r2SCAN+rVV10 run on Ge(111), with one H on each top Ge atom, etch step (*Ge)3GeH + HF(g) → (*Ge)2GeHF + *GeH (HF breaking the Ge-Ge back bond), 1.25 nm² cell finished: ZPE correction to E_a (adsorbed state → TS) = -0.10 eV, zero-point energy difference, transition state minus isolated reactants = -0.06 eV, zero-point vibrational energy (ZPVE) correction to the pre-reaction adsorption energy = 0.04 eV, ΔZPE_rxn (separated reactants → product) = 0.01 eV
r2SCAN+rVV10 run on α-cristobalite SiO2(101) with 4.9 single silanols per nm², reaction O-H* + SiH(NMe2)3 → O-SiH(NMe2)2* + HNMe2 (first ligand exchange), 1.63 nm² cell finished: zero-point vibrational energy (ZPVE) correction to the barrier height, measured from the adsorbed state = 0.09 eV, zero-point vibrational contribution to the energy of the activated complex, relative to the separated reactants = 0.09 eV, zero-point vibrational energy (ZPVE) correction to the adsorption energy of the reactant before it reacts = 0.00 eV, ZPE correction to the reaction energy, separated reactants → separated products = 0.00 eV